{"formula": "LiN3", "sg": "R-3m", "xc": "r2SCAN+D4", "mean electron mass [m_e]": 1.58}
{"formula": "monoclinic ordered Ba1.5Sr0.5BiInS5", "sg": "Cm", "xc": "PBEsol", "mean electron mass [m_e]": 0.28}
{"formula": "KAlSi", "sg": "P-6m2", "xc": "r²SCAN", "mean electron mass [m_e]": 0.32}
{"formula": "tetragonal PbCl2F", "sg": "I4/mmm", "xc": "PBEsol", "mean electron mass [m_e]": 0.24}